First-principles data

Formula  Symmetry  Case  Method  Remark  Energy gain upon self-trapping [eV]
Al$_{4}$As$_{4}$CdSe  R3m, No. 160  electron self-trapping  r2SCAN meta-GGA  no self-trapped carrier was found  0.00
β-Zn2P2O7  C2/m  self-trapped electron  r2SCAN meta-GGA  no self-trapped carrier was found  0.00